Simulation summary

theta-Al2Cu (I4/mcm), Sb(Al) defect, 3.12% Sb / HSE06 / electronic DOS in a window of about ±0.4 eV centered on the Fermi energy: 0.260 states/eV per atom
Mg2YSi2 (P4/mmm), V(Y)^{×} defect, 30-atom cell / LAK / electronic DOS in a window of about ±0.4 eV centered on the Fermi energy: 0.277 states/eV per atom
TaMnGa2 (P4/mmm), Mn(Ga)^{×} defect, 32-atom cell / PBEsol / electronic DOS in a window of about ±0.4 eV centered on the Fermi energy: 0.570 states/eV per atom / spin polarisation of the electronic states near the Fermi level: -2.26 % / largest local spin magnetic moment μ_spin: 2.862 Bohr magnetons
Ru3Al2Ge (P2/m) / WC / electronic DOS in a window of about ±0.4 eV centered on the Fermi energy: 0.581 states/eV per atom
MgZrPdCu (F-43m), V(Zr)^{×} defect, 32-atom cell / HSE06 / electronic DOS in a window of about ±0.4 eV centered on the Fermi energy: 0.526 states/eV per atom
Au5Al2 (P-1) / rMS-RPBEl / electronic DOS in a window of about ±0.4 eV centered on the Fermi energy: 0.279 states/eV per atom
HfAgZn14 (Amm2) / LDA / electronic DOS in a window of about ±0.4 eV centered on the Fermi energy: 0.297 states/eV per atom
ZrMnP (Pnma) / OFR2 / electronic DOS in a window of about ±0.4 eV centered on the Fermi energy: 0.421 states/eV per atom / spin polarisation of the electronic states near the Fermi level: -21.61 % / largest local spin magnetic moment μ_spin: 2.085 Bohr magnetons
FeAl2 (Fd-3m), V(Al)^{×} defect (12-fold site), 24-atom cell / HSE06 / electronic DOS in a window of about ±0.4 eV centered on the Fermi energy: 0.392 states/eV per atom
AuCu7Sn8 (P2/m) / HSE06 / electronic DOS in a window of about ±0.4 eV centered on the Fermi energy: 0.284 states/eV per atom
Ba2CaPd3Bi4 (P-4m2), V(Bi)^{×} defect (site 3 of 3), 30-atom cell / r²SCAN / electronic DOS in a window of about ±0.4 eV centered on the Fermi energy: 0.462 states/eV per atom
Pd3AgCu2 (P4/mmm), Cu(Pd)^{×} defect (8-fold site), 24-atom cell / OFR2 / electronic DOS in a window of about ±0.4 eV centered on the Fermi energy: 0.792 states/eV per atom
Fe3ZnSb8 (P2/m), Sn(Sb) defect (site 2 of 4), 1 in 16 / r²SCAN / electronic DOS in a window of about ±0.4 eV centered on the Fermi energy: 0.459 states/eV per atom / spin polarisation of the electronic states near the Fermi level: -30.80 % / total spin moment per cell: 8.582 Bohr magnetons / largest local spin magnetic moment μ_spin: 1.870 Bohr magnetons
Sc3Ir3Ge2Si (P31m) / optB86b-vdW / electronic DOS in a window of about ±0.4 eV centered on the Fermi energy: 0.345 states/eV per atom
Sc2IrInO8 (Cmmm), neutral Ir-on-Sc antisite, 24-atom cell / MVS / electronic DOS in a window of about ±0.4 eV centered on the Fermi energy: 0.479 states/eV per atom
NbSnTeS2Se (Cm) / r2SCAN-L / electronic DOS in a window of about ±0.4 eV centered on the Fermi energy: 0.388 states/eV per atom
TiRhCo2 (P4/mmm), Fe(Rh) defect, 1 in 8 / r2SCAN+rVV10 (remark: doubtful: the cells may be in different spin or electronic states, so their differences needn't come from the stated change) / electronic DOS in a window of about ±0.4 eV centered on the Fermi energy: 0.661 states/eV per atom / total spin moment per cell: 23.33 Bohr magnetons
L10 AuCu (P4/mmm) / LDA / electronic DOS in a window of about ±0.4 eV centered on the Fermi energy: 0.288 states/eV per atom
PtPd4Ni4 (I4/mmm), Co(Ni) defect, 1 in 12 / r²SCAN / electronic DOS in a window of about ±0.4 eV centered on the Fermi energy: 0.965 states/eV per atom / spin polarisation of the electronic states near the Fermi level: -69.66 % / total spin moment per cell: 17.5 Bohr magnetons / largest local spin magnetic moment μ_spin: 2.283 Bohr magnetons
VPt8 (I4/mmm) / r²SCAN / electronic DOS in a window of about ±0.4 eV centered on the Fermi energy: 0.999 states/eV per atom
L21 NbCo2Al, W(Nb) defect, 1 in 8 / r²SCAN / electronic DOS in a window of about ±0.4 eV centered on the Fermi energy: 0.205 states/eV per atom / spin polarisation of the electronic states near the Fermi level: 93.25 % / total spin moment per cell: 17 Bohr magnetons / largest local spin magnetic moment μ_spin: 1.232 Bohr magnetons
TiMo2 (I4/mmm), Zr(Ti) defect, 1 in 9 / PBEsol / electronic DOS in a window of about ±0.4 eV centered on the Fermi energy: 0.850 states/eV per atom
Ta3Fe (Pm-3n), Ti substituting for Ta, 1 in 24 / HSE06 / electronic DOS in a window of about ±0.4 eV centered on the Fermi energy: 0.525 states/eV per atom
layered perovskite Sr2RuO4 (I4/mmm) / optB88-vdW / electronic DOS in a window of about ±0.4 eV centered on the Fermi energy: 0.472 states/eV per atom